Within r²SCAN, the (001) surface plane of monoclinic HfO2 (P21/c) (13.2 Å thick film) is found to have an ionization energy of 7.36 eV.
The (111) surface plane of PbMg2 (Fm-3m) (4.0 Å thick film) was studied in PBEsol, where its ionization energy equals 3.62 eV.
Within HSE06@PBE, the (100) surface plane of AlLaCaO4 (I4mm) (3.7 Å thick film) is found to have an ionization energy of 5.76 eV.
The (11-20) surface plane of K3CsCl4 (R-3m) (6.9 Å thick film) was studied in WC, where its ionization energy equals 5.21 eV.
Within HSE06, the (100) surface plane of AlInO3 (C2/m) (12.8 Å thick film) is found to have an ionization energy of 7.74 eV.
Within LDA, a 2D slab of alpha-SnO (P4/nmm) (1L) is found to have an ionization energy of 5.48 eV. When SnO (P4/nmm) is measured, the ionisation energy is 4.65 eV (film, p-type, measured in air, photoelectron spectroscopy in air).
Within PBEsol+D3(BJ), the (100) surface plane of HInO2 (Pmn21) (9.9 Å thick film) is found to have an ionization energy of 6.55 eV.
The (11-20) surface plane of ZnMgO2 (P3m1) (8.2 Å thick film) was studied in PBEsol, where its ionization energy equals 5.42 eV.